Simulation summary

| Compound | Symmetry | Case | experiment | Functional | Remark | Result |
|---|---|---|---|---|---|---|
| C₄Hf₂WZr | C2/m, monoclinic | (010)-oriented surface, thickness t = 4.8 Å | - | r²SCAN | - | work function 3.62 eV |
| ordered GaSb₀.₂₅As₀.₇₅ | P-43m, cubic | - | - | PBE | - | bulk modulus 55 GPa |
| AsBi₃Ga₄ | Amm2, orthorhombic | Se incorporated on the As sublattice (Se_{As}), site fraction 1/4 | - | PBE | - | density of states within about 0.4 eV of the Fermi level 0.170 states/eV per atom |
| IrSn₂ | Fm-3m, cubic | (111)-oriented surface, thickness t = 7.3 Å | - | LDA | - | density of states within about 0.2 eV of the Fermi level 0.532 states/eV per atom |
| GeSi3O8 | Cmmm | neutral Si vacancy (site 2 of 2), 24-atom cell | - | AM05 | doubtful: the moment doesn't fit the electron count, so bands are partly filled on this k-mesh | net spin moment of the cell 2.936 μB; largest spin moment on one atom 0.474 μB |
| ordered Hf₀.₅Ti₀.₅Si₂ | F222, orthorhombic | W incorporated on the Hf sublattice (W_{Hf}), site fraction 1/6 | - | MACE-MPA-0 (machine-learned potential) | - | substitution energy 0.16 eV |
| B2 AuY | Pm-3m, cubic | (110)-oriented surface, thickness t = 7.6 Å | - | revPBE | - | work function 3.14 eV |
| brucite H₂MgO₂ | P-3m1, trigonal | 2D sheet, 3 monolayers | - | PBE+D3(BJ) | - | cleavage energy 0.62 J/m2 |
| IMoP | P6₃mc, hexagonal | - | - | PBE+D3(BJ) | - | lowest optical phonon at the zone centre (negative if imaginary) 44.20 cm⁻¹ |
| sapphire (Al₂O₃) | - | - | formation enthalpy = -1669.8 kJ/mol (α (corundum), 298 K) | LDA | - | formation energy -3.49 eV/atom |
| SSn | Pnma, orthorhombic | (010)-oriented surface, thickness t = 6.0 Å | - | PET-OMat-S (machine-learned potential) | - | surface energy 0.41 J/m2 |
| WN | P63mc | neutral N vacancy, 36-atom cell, N-rich | - | PBE | - | formation energy 1.33 eV |